HISS+SOC run on CaTaN2 (R-3m), (11-20) surface, 9.4 Å film (remark: doubtful: it includes the strain energy of another functional's geometry) finished: surface energy = 1.88 J m-2
r2SCAN run on Cr3Pt3Au2 (No. 65) (remark: not the ground state) finished: mean Au–neighbor distance (12 nearest neighbors) = 2.813 Å
PBEsol+DMFT run on Fe8Al5ZnGe2 (No. 107), middle pair finished: maximum dynamically screened moment of a d shell in the paramagnetic state = 1.294 μ_B, maximum instantaneous local moment of a d shell = 2.010 μ_B
PBEsol run on ZrPdSi (No. 189) finished: DOS within ~0.2 eV of EF = 0.427 states/eV per atom, GH = 82.66 GPa, VRH Young's modulus = 214.2 GPa, c11 = 264.3 GPa, c12 = 121.0 GPa, c13 = 136.9 GPa
HSE12s+SOC run on GaAl4PAs4 (Imm2), (100) surface, 8.0 Å film finished: VBM depth below vacuum = 5.89 eV
HSE06 run on Sn2Ge3SeTe4(11-20) slab (No. 160), 4.3 Å film finished: conduction band minimum below the vacuum level = 3.74 eV
PBEsol run on LaYbSe2S (No. 36) finished: hole effective mass (harmonic mean over directions) = 0.502 m0, GH = 27.07 GPa, VRH Young's modulus = 71.93 GPa, highest Γ-point phonon frequency of the simulation cell = 265.3 1/cm, energy of mixing ΔE_mix (reference states: LaYbS3 and LaYbSe3, both in space group Cmcm) = 23.83 meV atom⁻¹, Hill-averaged Poisson ratio = 0.329
r2SCAN+rVV10 run on PbB2Se4 (I422), (100) surface, 7.4 Å film finished: conduction band minimum below the vacuum level = 3.86 eV
r2SCAN run on BaCaCu2Si2 (No. 164), Bi_Si center, 1 in 8 finished: a-axis lattice constant = 4.151 Å, c-axis lattice parameter = 9.358 Å, mean dopant–neighbour distance over the 3 closest atoms = 2.621 Å, lattice volume change on a per-atom basis = 3.263 %
HSE06 run on RbGaBiH (No. 156) finished: theoretical widest gap in the density of states around EF = 0.402 eV, theoretical energy gap between occupied and unoccupied states = 0.402 eV
WC run on MgAu3Cu (No. 15), Pb_Mg center, 1 in 6 (remark: doubtful: it includes the strain energy of another functional's geometry) finished: ΔE_sub = 1.98 eV
PBEsol run on Nb3Ru (Immm), (100) surface, 9.6 Å film finished: DOS within ~0.2 eV of EF = 0.977 states/eV per atom